First-principles data

We ran r2SCAN+rVV10 on the band of the symmetric N-H stretch of weakly hydrogen-bonded NH2 bonded to Si (9 modes per cell) on β-phase Si3N4 (0001) surface with areal densities of 6.0 NH2/nm² and 6.0 NH/nm² (1.5 nm² cell) (remark: such values missed their lab check in r2SCAN+rVV10; rough for a hydrogen-bonded group) and found that its fundamental frequency in the Morse oscillator model is 3340 1/cm.
We ran r2SCAN+rVV10 on the band of the less bonded N-H stretch of hydrogen-bonded NH2 bonded to Ga (3 modes per cell) on GaN(0001), with NH2 on three in four of the top Ga atoms and NH3 on the rest (1.0 nm² cell) (remark: the slab has an unscreened polarization field; rough for a hydrogen-bonded group) and found that its fundamental frequency in the Morse oscillator model is 3320 1/cm.